At the DFT-PBEsol level, a (1 1 0) slab of Hf2ZnIn (space group P4/mmm, No. 123) (8.5 Å thin film) shows a surface energy of 1.62 J/m2. According to r2SCAN+SOC, a neutral Nb antisite on the Hf site (Nb_Hf) in HfNbN2 (space group Pbcm, No. 57) (32-atom cell, chemical potentials of the pure elements) (remark: doubtful: it includes the strain energy of another functional's geometry) has a formation energy of 1.18 eV.